vdW-DF2 gives ordered Pt3Si0.5Ge1.5 (#12) a cell volume per atom of 18.1 Å³/atom.
LMBJ gives BGa2P3 (#156) a computed min. direct gap of 1.580 eV.